Simulation summary

According to HSE06, the (100) facet of Ag2AlBSe4 (I-4) (5.8 Å thin film) has an electron affinity of 4.18 eV.